[r2SCAN+rVV10] freestanding (010)-oriented HfO2 thin film 5 cation layers thick, cut from the ferroelectric orthorhombic Pca2_1 phase, c as the polar axis, unpassivated (remark: not checked against measurements; it may have no barrier to the lower form; only metastable): surface stress fxx (x along the 5.04 Å cell edge, tensile > 0) = 0.18 N/m, transverse surface stress (90° to the 5.04 Å cell axis, tensile > 0) = 4.24 N/m, surface shear stress magnitude along the 5.04 Å cell vector = 3.56 N/m
[PBEsol] molybdenum cluster (6 atoms) on SiO2 (α-cristobalite, (101) surface, 4.9 Si-CH3 per nm²), most stable configuration found, no reaction with the surface (remark: the same calculation in r2SCAN+rVV10 missed its lab check; rests on an intact structure that is metastable against reacting with the surface): average adatom–adatom binding energy per atom of the cluster, isolated-adatom reference (positive = attractive) = 3.89 eV, detachment energy of one atom to an isolated adatom = 5.27 eV, excess energy per atom relative to the bulk metal = 3.11 eV, average energy per atom needed to remove all atoms of the cluster from the surface to vacuum as free atoms = 4.01 eV, fragmentation energy into adsorbed clusters of 4 and 2 atoms = 5.60 eV, fragmentation energy into adsorbed clusters of 3 and 3 atoms = 7.63 eV
[BEEF-vdW on rescaled rev-vdW-DF2 geometries] single As dopant replacing a host atom 3.0 Å under the Ru(10-10) surface (remark: the same calculation in rev-vdW-DF2 missed its lab check on pure metals): E_subst for As replacing Ru, with μ(As) = E(AsH3, gas) − (3/2)E(H2, gas) and μ(Ru) = E(solid Ru) per atom = 0.31 eV, energy change on moving the impurity to this site from an equivalent site 4.6 Å below the surface = 0.19 eV
[r2SCAN] amorphous InGaZnO4 with a low mass density of 5.24 g cm⁻³, Zn atom (bonded to 4 O; 3.72 Å from the defect) at an O vacancy (charge 0; the missing O was bonded to 1 Ga and 2 Zn; nearest metals Ga at 1.6 Å, Zn at 1.7 Å, Zn at 2.1 Å, Zn at 2.9 Å and Ga at 3.0 Å) (remark: such values missed their lab check; a learned potential made the glass; includes a lasting rearrangement of the glass): ⁶⁷Zn quadrupole coupling C_Q (eQV_zz/h) = 24.1 MHz, quadrupolar asymmetry = 0.58
[r2SCAN ΔSCF on r2SCAN+rVV10 geometries] bare bixbyite In2O3(111), surface O atom (bonded to 4 In; 1.8 Å below the surface's top heavy atom; one of 12 alike): O 1s CEBE (vs. vacuum, calibrated to one measured line) = 534.76 eV, O 1s relative binding energy (substrate line set to zero) = -0.18 eV, O 1s XPS shift due to initial-state effects, measured from the substrate's own peak = -0.26 eV, final-state contribution to the O 1s core-level shift relative to the substrate peak = 0.08 eV
[r2SCAN-D4//ωB97X-D3(BJ)] the gas-phase dissociative ionization e⁻ + GaMe2(NiPr2) → GaMe(NiPr2)⁺ + CH3 + 2 e⁻ (remark: not checked against measurements): thermochemical reaction threshold ΔE(0 K) = 8.48 eV
[PBEsol] the (201) twin boundary in β-Ga2O3 (remark: from thin grains and few k-points, so it can be tenths of an eV off; may depend on the cell's size): highest occupied eigenvalue relative to the bulk VBM = 0.26 eV, lowest unoccupied level relative to the bulk CBM = 0.01 eV
[rev-vdW-DF2] otherwise clean Si(001)-2×1, band of the symmetric Si-H stretch of SiH2 bonded to Ge and Si (one mode per cell) at the reacting site before the step SiH2* → SiH* + H* (bridging neighbouring atoms of two dimers in one row (Si and Ge)), 2.4 nm² cell: harmonic vibrational wavenumber ν̃ = 2077 cm-1
[r2SCAN on r2SCAN+rVV10 geometries] bare Cu(111), Br atom (bonded to Al, and to 2 Cu of the surface) of intact adsorbed AlBr3, coverage 1.14 per nm²: Q_Bader of Br (ground state) = -0.64 e, Bader charge on core-ionised Br, counting the hole's positive charge = -0.07 e, increase in the adsorbate's Bader electron population with the core hole (an overestimate of the charge transfer) = 0.61
[RPBE//rev-vdW-DF2] Ti(N(CH3)2)2Cl adsorbed on Al-terminated Al3Ti(110) (remark: the same calculation in rev-vdW-DF2 missed its lab check): E_f [Ti(s)/CH4(g)/NH3(g)/HCl(g)/H2(g) references] = 1.86 eV
[r2SCAN+rVV10] clean W(110) surface, reaction MoCl5 → MoCl4* + Cl* at a full inhibitor layer of trichloro(propyl)silane (bound by Si(nPr)Cl3 → SiC3H7* + 3 Cl*; 1.3 per nm²), less one molecule per cell,, 1.48 nm² surface unit cell (remark: the inhibitors move aside, over an unknown barrier): Bader charge of the reacting W atom at the transition state = 0.20 e, Bader charge of the reacting Mo atom at the transition state = 1.11 e, Bader charge of the reacting Cl atom at the transition state = -0.60 e
[r2SCAN] ScNiGa2 [Cmcm], r2SCAN structure, axes a < c < b: areal ballistic conductance for transport normal to the (111) plane = 0.538 ×10¹⁵ S/m²
[harmonic transition-state theory on optB88-vdW//rev-vdW-DF2] N2(a) → 2 N(a) step on a NbSi2(10-12) slab with Si termination (remark: the same calculation in rev-vdW-DF2 missed its lab check on barriers): 200 °C forward rate constant, log10(k/s⁻¹) = 6.1, 300 °C forward rate constant, log10(k/s⁻¹) = 7.1, 400 °C forward rate constant, log10(k/s⁻¹) = 7.7, log10 of the reactive sticking probability at 300 °C = -4.8
[HSE06+D3(BJ)] Cl on S's site with added H near the interface of amorphous HfO2 on monolayer MoS2, 1.3 Å into the monolayer MoS2 from interface 1 (remark: one site in one model; this method missed its lab check): defect level (+2/+1) above the valence band edge of monolayer MoS2 = 1.55 eV, defect level (+1/0) above the valence band edge of monolayer MoS2 = 1.92 eV
[RPA@PBEsol//r2SCAN+rVV10] TiCl4 on the wurtzite ZnO (10-10) surface, bare, molecular adsorption, coverage 0.75 nm⁻² (remark: not checked against measurements; at best metastable, as a reacted form is lower in r2SCAN+rVV10): ΔE_ads (negative means binding) = -2.90 eV
[PBE0-D3(BJ)/SMD//B3LYP-D4 with no outer waters] aqueous conversion of [Zr(C2O4)(H2O)6]²⁺ (dodecahedral, singlet, ligand bound by 2 carboxyl O) to [Zr(C2O4)(H2O)7]²⁺ (capped square antiprismatic, singlet, ligand bound by 2 carboxyl O), balanced by liquid water; ligand, in any protonation state: oxalate (remark: not checked against measurements): standard Gibbs energy difference (products − reactants) at 25 °C = 38.6 kJ/mol
[ωB97M-V//ωB97X-D3(BJ)] dissociative attachment process e + CH2=CF → F⁻ + CH2C in the gas phase, parent molecule: 1-fluorovinyl radical (remark: not checked against measurements): thermochemical reaction threshold ΔE(0 K) = 0.46 eV
[LDA on r2SCAN+rVV10 geometries] Na in place of Pb at the 180° domain wall on (100) in tetragonal PbTiO3, with a and b clamped to SrTiO3, charge -1, defect at (0, 0, 0) of the non-polar parent's cell, one defect per 65 Å² of wall (remark: not checked against measurements; uncorrected for its images' field, which can attract the wall): defect-to-DW binding energy (positive means attraction) = 0.105 eV, absolute energy difference between the two domains = 0.001 eV
[ωB97M-V//ωB97X-D3(BJ)] gas-phase dissociative electron attachment e⁻ + VO(OiPr) → V(OiPr) + O⁻ (remark: not checked against measurements; unsure, as CCSD(T) disagrees): thermochemical reaction threshold ΔE(0 K) = 4.89 eV
[HSE06 on r2SCAN+rVV10 geometries] Sr-doped polar orthorhombic HfO2 (Pca2₁) with Sr on 3.12% of cation sites and charge-compensating vacancies on 1.56% of O sites, (111) film, equibiaxial strain -3%, one SQS realization, cell contents Hf31SrO63 (remark: not checked against measurements): calculated VBM–CBM gap (counting any defect levels) = 5.30 eV
[ωB97M-V without VV10//ωB97X-D3(BJ)] gaseous Co(SiH3)(CO)3, name: tricarbonyl(silyl)cobalt (remark: not checked against measurements): mean static electronic polarisability = 15.7 Å³
[ωB97X-D3(BJ)] reactant complex of the gas-phase oxidative addition Ru(dmbd)(CO)2 + SiH2Cl2 → Ru(SiH2Cl)(dmbd)Cl(CO)2, singlet; dmbd: 2,3-dimethylbutadiene: r(Si–Cl) of the scissile bond = 2.09 Å, Mayer bond order of the reaction's scissile Si–Cl bond = 1.07, d(Ru–Si) for the bond formed by the reaction = 2.36 Å, Mayer bond order of the Ru–Si bond formed in the reaction = 0.80, d(Ru–Cl) for the bond formed by the reaction = 3.70 Å, Mayer bond order of the Ru–Cl bond formed in the reaction = 0.03
[r2SCAN] O_i defect in a TiN(001)/a-HfO2/TiN(001) capacitor stack with an added O areal density of 5.2 nm⁻², distance 4.3 Å to the electrode's outermost atomic plane, interface 1, in the a-HfO2 layer, 8.6×10¹³ cm⁻² (remark: one site in one model): number of electrons transferred from the defect to the electrode (Bader) = -0.67, atoms-in-molecules (AIM) net charge on the oxygen atom = -1.23 e, closest-neighbor bond length of the O atom, to Hf = 1.88 Å
[r2SCAN on r2SCAN+rVV10 geometries] fluorine-doped silicate glass (SiOF) with 7 at% F (Si36F8O68 supercell), one N2 molecule, most stable site in a single supercell, center 2.98 Å from the nearest unperturbed host atom, shortest guest–host distance d(N–F) = 3.07 Å (remark: not checked against measurements; the glass is a bond-switching model): incorporation energy relative to the isolated gas species (negative if bound) = -0.06 eV
[DD-PBE0] interstitial H in amorphous In-Ga oxide (In:Ga = 3:1), mean over samples (remark: a learned potential made the glass; not checked against measurements): E_CBM − ε(+1/-1) for the lowest-energy site at each q (hydride only at q = -1) = -0.87 eV
[RPBE on r2SCAN geometries] silicon carbide [P6_3mc, #186], recoiling Si atom, one simulation of a 67.5 eV primary knock-on atom with 4 bonds to C on one of the crystallographically distinct 4H sites, supercell of 192 atoms at 0 K, launched in the [0.71 0.07 -0.78 1] direction, 22° from head-on to a bonded atom, along a line missing the carbon atom 1.8 Å ahead by 0.7 Å (remark: not checked against measurements; run without spin, though a magnetic state lies lower): stored energy E_stored of the displacement damage after structural relaxation = 23.68 eV
[r2SCAN+rVV10] O-terminated TiN(111) with 1 ML O on the sites of the next N layer and H on 1/3 of the O atoms, reaction Ru(chd)(CO)3 → Ru(chd)(CO)2* + CO (Ru(chd)(CO)3 = tricarbonyl(1,3-cyclohexadiene)ruthenium), 0.93 nm² surface unit cell (remark: this method missed its lab check on barriers): activation barrier relative to the adsorbed state = 1.72 eV, ΔE‡ relative to the separated reactants = 0.82 eV
[PBEsol ΔSCF on r2SCAN+rVV10 geometries] clean Mo(110) surface, O atom (bonded to C and Hf) of intact adsorbed Hf(OMe)4, adsorbed at an areal density of 0.89/nm² (remark: its lab check passed, but had no case like this; the hole is probably overscreened in this small cell): O 1s XPS peak position on a Fermi-referenced binding-energy scale calibrated with one measured line = 531.62 eV
[ωB97M(2)//PBE0-D3(BJ)] the gas-phase reaction Al(NEtMe)3 → AlH(NEtMe)2 + MeN=CHMe (remark: not checked against measurements): ΔH‡ (298 K), one step = 160.2 kJ/mol
[ωB97X-D3(BJ)] gaseous Ni(CO)(N2)⁺, doublet, cation of: carbonyl(dinitrogen)nickel: Hirshfeld charge on Ni = 0.48 e, Hirshfeld charge on the CO ligand = 0.27 e, Hirshfeld charge on the dinitrogen ligand = 0.25 e, spin population (Hirshfeld) of the nickel atom = 0.98, sum of Hirshfeld spin populations on C and O of the carbonyl ligand = 0.01, Hirshfeld spin population on the dinitrogen ligand = 0.01
[r2SCAN+rVV10] HfO2:Y (6.25 cat%) in the monoclinic P21/c phase with compensating V_O on 1.56% of sites, -2% biaxial strain relative to the polar phase's (001) plane, lowest-energy orientation for this phase, one Hf30Y2O63 SQS cell (remark: not checked against measurements): smallest of the three pseudocubic lattice parameters = 4.934 Å, pseudocubic lattice parameter bpc, with apc ≤ bpc ≤ cpc = 5.140 Å, longest edge of the pseudocubic cell = 5.347 Å
[rev-vdW-DF2//r2SCAN+rVV10] Si0.5Ge0.5(100)-(2×1), with one H on each dimer atom, etch step (*Ge)(*GeH)(*Si)SiF + HF(g) → (*Ge)(*Si)SiF2 + *GeH2 (HF breaking the Si-Ge dimer bond), at a site where one Si atom starts bonded to F at 1.61, Si at 2.36, Ge at 2.39, Ge at 2.45 Å, 1.22 nm² cell (remark: r2SCAN+rVV10 missed its lab check on barriers; one random arrangement of the alloy): Ea from the adsorbed state = 1.29 eV, saddle-point energy relative to the separated reactants = 0.96 eV, barrier height for the reverse reaction = 2.30 eV